formula & symmetry & theory & calculated density [g/cm^3] & ⟨d_NN⟩ [Å] & a [Å] & cell length c [Å] & average of the 12 shortest interatomic distances from the Ta site [Å] \\
\hline
TaPd2Cu & I4/mmm & r2SCAN & 13.08 & 2.734 & 3.866 & 7.768 & 2.738 \\